Simulation summary

Formula & Functional & Remark & ΔE for moving the solute from its most stable bulk Mo site to the segregation site (negative = downhill) [eV] \\
\hline
B diffusion along the Σ17 (530)[001] symmetric tilt grain boundary in bcc Mo & r²SCAN & this method missed its lab check & -3.23 \\